Simulation summary

Calculations on Zr2SnN (space group P6_3/mmc) with r²SCAN yield a volume per atom of 17.3 A^3/atom.

Calculations on RbPbF3 (space group P6_3) with r²SCAN yield a computed smallest direct band-gap energy Eg,dir of 5.76 eV.

With r²SCAN, we obtain for TmAgSe2 (space group P2_12_12_1) a volume per atom of 24.1 A^3/atom.

Calculations on Cs2Ag2MnTe4 (space group I-4m2) with r2SCAN+rVV10 yield an enthalpy of formation of -0.70 eV per atom.